amorphous Ta2O5 with 4.7 OH per nm², reaction Hf(OtBu)4 → Hf(OtBu)3* + OtBu* (Hf(OtBu)4 = tetrakis(tert-butoxo)hafnium), 1.27 nm² cell, gas at 10 Pa by transition-state theory on rev-vdW-DF2//r²SCAN+rVV10 (remark: this method missed its lab check on sticking probabilities; crowded by its periodic images; one patch of a glass that a learned potential made; the slab has a lower form; with estimated vibrations) => log10 of the rate constant of the reaction from the adsorbed state in s⁻¹ (250 °C) 3.8
a-HfO2 with an OH site density of 6.7 sites/nm², reaction MoCl5 → MoCl4* + Cl* at a full inhibitor layer of aniline (bound by aniline + OH* → C6H6N* + H2O; 4.2 per nm²), cell footprint 1.19 nm², gas pressure set to 10 Pa by transition-state theory on optB88-vdW//r²SCAN+rVV10 (remark: not checked against measurements; an unconfirmed saddle; one patch of a glass that a learned potential made; the adsorbed precursor is ionized, so this holds only at about one per cell; with estimated vibrations) => log10 of the rate constant of the reaction from the adsorbed state in s⁻¹ (400 °C) -3.7
a-SiO2 with an OH site density of 4.1 sites/nm², reaction O-H* + Mo(cht)(CO)3 → O-Mo(CO)3(cht·H)* (Mo(cht)(CO)3 = tricarbonyl(cycloheptatriene)molybdenum) at a full inhibitor layer of bis(dimethylamino)dimethylsilane (bound by SiMe2(NMe2)2 + H* → SiC4H12N* + C2H7N; 2.1 per nm²), cell footprint 1.45 nm², gas pressure set to 10 Pa by transition-state theory on rev-vdW-DF2//r²SCAN+rVV10 (remark: not checked against measurements; one patch of a glass that a learned potential made; the slab has a lower form; with estimated vibrations) => log10 of the rate constant of the reaction from the adsorbed state in s⁻¹ (250 °C) -4.4
a-Si3N4 with 4.3 NH2/nm² and 4.3 NH/nm², reaction [C2H2N3]* + HfCp(NMe2)3 → NMe2* + [C2H2N3]Hf(C5H5)(NMe2)2 (HfCp(NMe2)3 = (cyclopentadienyl)tris(dimethylamido)hafnium) at a full inhibitor layer of 1,2,4-triazole (bound by triazole + NH2* → C2H2N3* + NH3; 3.4 per nm²), less one molecule per cell,, cell footprint 1.16 nm², gas pressure set to 10 Pa by transition-state theory on optB88-vdW//r²SCAN+rVV10 (remark: not checked against measurements; a lower path may exist; its edge-sharing tetrahedra may be unusually reactive; one patch of a glass that a learned potential made; the slab has a lower form; with estimated vibrations) => log10 of the rate constant of the reaction from the adsorbed state in s⁻¹ (250 °C) -13.1
pristine W(110), reaction [C2H5O]* + Hf(NEtMe)4 → NEtMe* + [C2H5O]Hf(NEtMe)3 (Hf(NEtMe)4 = tetrakis(ethylmethylamido)hafnium) at a full inhibitor layer of ethanol (bound by EtOH → C2H5O* + ½ H2; 6.7 per nm²), cell footprint 1.48 nm², gas pressure set to 10 Pa by transition-state theory on rev-vdW-DF2//r²SCAN+rVV10 (remark: not checked against measurements; a structure isn't fully relaxed; an inhibitor lifts off the surface, over an unknown barrier; from a constrained structure, not a true saddle; with estimated vibrations) => log10 of the rate constant of the reaction from the adsorbed state in s⁻¹ (250 °C) -37.8
amorphous Al2O3 with 7.2 OH per nm², reaction MoCl5 → MoCl5* (between the inhibitors) at a full inhibitor layer of bis(dimethylamino)dimethylsilane (bound by SiMe2(NMe2)2 + H* → SiC4H12N* + C2H7N; 1.8 per nm²), 1.11 nm² cell, gas at 10 Pa by transition-state theory on rev-vdW-DF2//r²SCAN+rVV10 (remark: not checked against measurements; from a constrained structure, not a true saddle; one patch of a glass that a learned potential made; the slab has a lower form; the top may be a constrained point on the way into the layer; with estimated vibrations) => log10 of the rate constant of the reaction from the adsorbed state in s⁻¹ (400 °C) 9.7
bare TiN(100) slab, reaction [C6H5N]H* + MoF6 → [C6H5N]MoF5* + HF at a full inhibitor layer of aniline (bound by aniline → C6H6N* + ½ H2; 4.5 per nm²), less one molecule per cell,, cell footprint 1.78 nm², gas pressure set to 10 Pa by transition-state theory on rev-vdW-DF2//r²SCAN+rVV10 (remark: not checked against measurements; from a constrained structure, not a true saddle; the adsorbed precursor is ionized, so this holds only at about one per cell; the top may be a constrained point on the way into the layer; with estimated vibrations) => log10 of the rate constant of the reaction from the adsorbed state in s⁻¹ (400 °C) 9.4
pristine Ru(0001), reaction MoO2Br2 → MoOBr2* + O*, cell footprint 1.01 nm², gas pressure set to 10 Pa by transition-state theory on rev-vdW-DF2//r²SCAN+rVV10 (remark: this method missed its lab check on sticking probabilities; a higher saddle may lie on the way; a lower path may exist; a structure isn't fully relaxed; the adsorbed molecule has a nearly broken bond; with estimated vibrations) => log10 of the rate constant of the reaction from the adsorbed state in s⁻¹ (250 °C) -0.8